DFT results

PBEsol on HSE06 geometries gives the model's 9 Zr atoms bonded to six O in the amorphous Hf0.5Zr0.5O2 in a stack of Hf0.5Zr0.5O2/SiO2 on Si(001) (remark: atoms' shifts narrowly missed their lab check; one small model of the interface) an average initial-state Zr 3d core-level shift relative to the mean binding energy inside the amorphous Hf<sub>0.5</sub>Zr<sub>0.5</sub>O<sub>2</sub> of -0.11 eV, a minimum initial-state Zr 3d core-level shift relative to the mean line inside the amorphous Hf<sub>0.5</sub>Zr<sub>0.5</sub>O<sub>2</sub> of -0.44 eV and a maximum Zr 3d binding-energy shift in the initial-state approximation, referenced to the mean in the amorphous Hf<sub>0.5</sub>Zr<sub>0.5</sub>O<sub>2</sub> interior of 0.17 eV. PBEsol on r²SCAN geometries gives the model's 23 Zr atoms bonded to seven O in the orthorhombic Hf0.5Zr0.5O2 in a stack of orthorhombic-phase Hf<sub>0.5</sub>Zr<sub>0.5</sub>O<sub>2</sub> with TiN(111) top and bottom electrodes (remark: atoms' shifts narrowly missed their lab check; one small model of the interface; the stack's own moments are left out; the shift's zero is unsure by a few tenths of an eV) a mean initial-state Zr 3d binding-energy shift (relative to the mean line 3 to 5.5 Å from the metal in the orthorhombic Hf0.5Zr0.5O2) of -0.03 eV, a lowest initial-state Zr 3d binding-energy shift (relative to the mean line 3 to 5.5 Å from the metal in the orthorhombic Hf0.5Zr0.5O2) of -0.21 eV and a highest initial-state Zr 3d binding-energy shift (relative to the mean line 3 to 5.5 Å from the metal in the orthorhombic Hf0.5Zr0.5O2) of 0.15 eV. PBEsol on HSE06 geometries gives the model's 8 Zr atoms bonded to seven O in the amorphous Hf0.5Zr0.5O2 in a stack of a-Hf<sub>0.5</sub>Zr<sub>0.5</sub>O<sub>2</sub> on a-SiO<sub>2</sub> (remark: atoms' shifts narrowly missed their lab check; one small model of the interface) an average initial-state Zr 3d core-level shift relative to the mean binding energy inside the amorphous Hf<sub>0.5</sub>Zr<sub>0.5</sub>O<sub>2</sub> of 0.07 eV, a minimum initial-state Zr 3d core-level shift relative to the mean line inside the amorphous Hf<sub>0.5</sub>Zr<sub>0.5</sub>O<sub>2</sub> of -0.35 eV and a maximum Zr 3d binding-energy shift in the initial-state approximation, referenced to the mean in the amorphous Hf<sub>0.5</sub>Zr<sub>0.5</sub>O<sub>2</sub> interior of 0.63 eV. PBEsol on HSE06 geometries predicts that the model's 45 Zr atoms bonded to seven O in the monoclinic ZrO2 in a stack of monoclinic ZrO2(001) on amorphous SiO2 (remark: atoms' shifts narrowly missed their lab check; one small model of the interface) has a mean initial-state Zr 3d binding-energy shift (relative to the mean line inside the monoclinic ZrO2) of 0.01 eV, a lowest initial-state Zr 3d binding-energy shift (relative to the mean line inside the monoclinic ZrO2) of -0.33 eV and a highest initial-state Zr 3d binding-energy shift (relative to the mean line inside the monoclinic ZrO2) of 0.54 eV. PBEsol on r²SCAN geometries gives the model's 8 Zr atoms bonded to five O and one N in the amorphous ZrO2 in a stack of TiN(001)/a-ZrO<sub>2</sub>/TiN(001) stack (remark: atoms' shifts narrowly missed their lab check; one small model of the interface; the stack has a lower, rebuilt form; the shift's zero is unsure by a few tenths of an eV) an avg. initial-state Zr 3d BE shift vs. the mean BE in a-ZrO<sub>2</sub>, 3–5.5 Å from the metal of -0.28 eV, a minimum Zr 3d initial-state CLS with respect to the average line position 3–5.5 Å from the metal in a-ZrO<sub>2</sub> of -0.64 eV and a highest zirconium 3d core-level binding-energy shift (initial state) from the average over the amorphous ZrO<sub>2</sub> region 3 to 5.5 Å from the metal of 0.02 eV.